[PBEsol] tetragonal CsRbAg2Cd2Se4 (P-4m2, no. 115), 2/2 SL: V/N = 27.1 Å³ per atom